Simulation summary

formula; space group; functional; calculated bandgap energy [eV]
orthorhombic CdLi₂SiSe₄; Pmn2₁; an optimally tuned hybrid with spin-orbit coupling; 3.84